Formula & Symmetry & System & Method & Remark & Result \\
\hline
amorphous multicomponent oxide with In, Ga and Zn cations in a mole ratio of 3:2:1 & - & O atom (bonded to 2 In and 1 Ga; 3.94 Å from the defect) at interstitial H (charge -1; as a hydroxyl; nearest metals Ga at 2.3 Å, Ga at 2.5 Å, In at 2.6 Å, In at 3.1 Å and In at 3.2 Å) & HSE06 on r²SCAN geometries & such values missed their lab check; a learned potential made the glass; metals trap two of the electrons, and in HSE06 such forms are almost never as stable as charge +1; includes a lasting rearrangement of the glass & ¹⁷O C_Q 5.93 MHz \\
dissociation of adsorbed Si$_{2}$Cl$_{6}$ into 2 adsorbed SiCl$_{3}$ on the Si-terminated TaSi$_{2}$(10$\bar{1}$2) surface precovered with 15.7 F per nm² & - & supercell area of 1.53 nm² & harmonic transition-state theory on r²SCAN+rVV10//rev-vdW-DF2 & the same calculation in rev-vdW-DF2 missed its lab check on clean surfaces' barriers; the surface itself rearranges; the layer rearranges into a lower form than its reference; the layer has a lower arrangement that the search missed; the barrier may be far too high, as the path may not begin at the reactant's lowest pose; counts from the reactant's rearranged layer; the top may be too high, as its layer is in a higher form than the reactant's; the search may have missed a lower arrangement of the layer; may include a further rebuilding of the surface; may be too fast, as any rise to the separated fragments isn't counted; further bonds break past the saddle & log10 of the rate constant of the forward reaction in s⁻¹ at 200 °C -35.1; log10 of the rate constant of the forward reaction in s⁻¹ at 300 °C -26.8; log10 of the rate constant of the forward reaction in s⁻¹ at 400 °C -20.9 \\
Cl-terminated Si(100)-(2×1) (one Cl per dimer atom) & - & C atom (in C13H17HfO; bonded to 3 H and C; one of 2 alike) of reacted Hf(MeCp)2Me(OMe) (split into C13H17ClHfO (with Cl from the slab, with no bond to the surface) and CH3 (on Si)), θ = 0.42 nm⁻² & HSE06 ΔSCF on r²SCAN+rVV10 geometries & its lab check passed, but had no case like this; other products may be lower & C 1s core-level binding energy (CLBE, from the surface's pre-adsorption vacuum level, aligned to one measured peak) 289.91 eV \\
Ni$_{2}$Al$_{3}$ & No. 164 & substrate-free layer, 1.8 nm thick, parallel to the (10$\bar{1}$0) plane, conduction along [1$\bar{2}$10] at 300 K, 16 layers of atoms, each face ending in aluminum & DFT-r2SCAN & not checked against measurements & width-normalized ballistic conductance 11.6 G₀/nm; ballistic conductance per unit cross-sectional area 0.497 ×10¹⁵ S/m²; (G$_{bal}$/A)/(G$_{bal}$/A)_bulk 0.875; fraction of bulk conductivity at the same constant scattering time 0.727 \\
4H-silicon carbide & - & substitutional As on the Si site adjacent to substitutional Cl on the C site, 4H polytype, charge +1, spin 1/2, on the hexagonal site of C and the hexagonal site of Si, about Cs symmetry, nucleus: Si with 4 C at 1.88 to 1.90 Å, 2.65 Å from the atom with the most spin, mean of 2 alike & PBEsol on HSE06 geometries & the isotropic part lacks core polarization & isotropic HFCC of ²⁹Si -27.8 MHz; anisotropic part b of the silicon-29 hyperfine interaction (where A∥ = a + 2b) -1.17 MHz \\
CuBr(110) & - & reaction Cu* + Br* + 2 CO(g) → Cu vacancy + CuBr(CO)2(g) at a top Cu atom (originally bonded to 3 Br), 1.78 nm² cell & rev-vdW-DF2//r²SCAN+rVV10 & not checked against measurements; the whole slab distorted, so it may not be the real surface & overall reaction energy, normalized per atom removed -0.02 eV \\
bare amorphous Al2O3 & - & etch step CF3I(g) → CF3 (on 1 O) + I (on 1 Al), with the surface's O-Al and O-Al formed, and O-Al parted (CF3I breaking its C-I bond), 1.11 nm² cell & rev-vdW-DF2//r²SCAN+rVV10 & not checked against measurements; one patch of a glass that a learned potential made & E$_{a}$ (from the adsorbed state) 1.28 eV; transition-state energy relative to the separated reactants 0.77 eV; reverse activation energy 2.38 eV \\
gallium antimonide & - & substitutional Se on the Sb site & DFT-HSE06 & a further charge may be stable; this method missed its lab check & most positive stable charge 1 e; lowest value of q among the stable charge states 0.00 e \\
ruthenium metal & No. 194 & substitutional-interstitial Mn-O pair (Mn on the Ru site), 96-site supercell, pair separation 2.81 Å, 3 common host neighbors, O coordinated by 4 Ru & DFT-r2SCAN & - & relaxation volume difference ΔΩ$_{rel}$ (pair minus sum of isolated defects) 0.2 Å3; largest displacement among the host lattice atoms 0.37 angstrom; q$_{Bader}$(Mn) 0.69 e; shortest Mn-Ru interatomic distance 2.62 angstrom; off-centre shift of manganese relative to its lattice site 0.05 angstrom; q$_{Bader}$(O) -0.96 e \\
amorphous multicomponent oxide with In, Ga and Zn cations in a mole ratio of 1:3:6 & - & O atom (bonded to 1 In and 2 Zn; 3.31 Å from the defect) at interstitial H (charge +1; as a hydroxyl; nearest metals Zn at 2.5 Å, Zn at 2.5 Å, Zn at 2.6 Å, Ga at 3.1 Å and In at 3.6 Å) & LAK on r²SCAN geometries & such values missed their lab check; a learned potential made the glass; includes a lasting rearrangement of the glass & ¹⁷O C_Q 4.32 MHz \\
wurtzite GaN & P63mc & Be on Ga's site next to Fe on Ga's site, charge -1, spin 5/2, about C1 symmetry & DFT-HSE06 & - & spin population summed over all Be atoms 0.01 electrons; spin population summed over all Fe atoms 4.13 electrons; spin population summed over all Ga atoms 0.10 electrons; spin population summed over all N atoms 0.76 electrons \\
o-hafnia & No. 29 & substitutional Al on the Hf site adjacent to substitutional Ta on the Hf site, charge +1, spin 1/2, about C1 symmetry, nucleus: Hf with 7 O at 2.01 to 2.33 Å, 2.33 Å from the atom with the most spin & DFT-HSE06 & the electron may be partly the host's own & Voronoi atomic spin population ρ -0.007 electrons; d-projected spin magnetization within the atom's PAW sphere -0.006 electrons \\
bare Ir(111) & - & band of the C-H stretch of CH bonded to two C, Ir and Pt (2 modes per cell) at the reacting site after the step Pt(MeCp)Me3 → C9H15Pt* + H* (Pt(MeCp)Me3 dissociates at a C-H bond of the ring's methyl), 1.0 nm² cell & rev-vdW-DF2 & not checked against measurements; the product may have lower forms & IR intensity per cell with the field normal to the surface 0.4 km/mol \\
oxidation of the Ge-Si linkage of the cluster GeH(SiH$_{3}$)(OH)-SiH$_{3}$, modelling SiGe, by aqueous CH₃COOOH in the presence of HF & - & 3 extra explicit H2O, preassociated etchant at 1 mol/L, multistep oxidation & PBE0-D3(BJ)/SMD//B3LYP-D4 & this method missed its lab check; ωB97M-V's barriers for Ge and SiGe are far above those from measured etch rates & Gibbs energy of activation at 25 °C taken as the largest increase from the reactants or any preceding minimum 66.3 kJ mol⁻¹; log10 k (Eyring, per bond, k in s⁻¹, 25 °C, 1 M preassociated etchant) 1.2 \\
amorphous Ga$_{2}$O$_{3}$ (a-Ga$_{2}$O$_{3}$) & - & O atom (bonded to 3 Ga; 2.74 Å from the defect) at an O vacancy (charge +2; the missing O was bonded to 4 Ga; nearest metals Ga at 2.1 Å, Ga at 2.2 Å, Ga at 2.3 Å, Ga at 2.5 Å and Ga at 3.4 Å) & DFT-r2SCAN & not checked against measurements; a learned potential made the glass; without the cell's charged background, about 0.2 eV higher per unit of positive charge; with the core hole its sign may differ & initial-state O 1s core-level shift (CLS) from the mean O binding energy in the defect-free film 1.05 eV; change in the atom's initial-state O 1s binding energy on introducing the defect 0.42 eV \\
adsorbed Al(CH$_{3}$)$_{2}$ClI → adsorbed Al(CH$_{3}$)$_{2}$I + adsorbed Cl on η2-CuAl(001) with Al/Cu termination, lattice axes labelled so that b < c < a & - & - & harmonic transition-state theory on rev-vdW-DF2 & this method missed its lab check on barriers & log10 of the rate constant of the forward reaction in s⁻¹ at 200 °C 6.0; log10 of the rate constant of the forward reaction in s⁻¹ at 300 °C 7.1; log10 of the rate constant of the forward reaction in s⁻¹ at 400 °C 7.9; log₁₀(k_−1/s⁻¹), reverse step, per site with θ = 1 for each reacting adsorbate, T = 300 °C 5.2 \\